Simulation summary

[PET-OMAD-S (machine-learned potential)] BiInSb2Te6 (space group C2), Imm2 order with 42% unlike pairs (remark: doubtful): energy relative to the Imm2 ordering with 67% unlike pairs = -3.175 meV/atom
[PBEsol] CaC4O4 (calcium squarate) (space group I4_1/amd, No. 141), +0.8% uniaxial strain along [100]: E_strained − E_unstrained = 0.188 meV/atom, longitudinal stress in uniaxial tension (+) or compression (−) = 0.821 GPa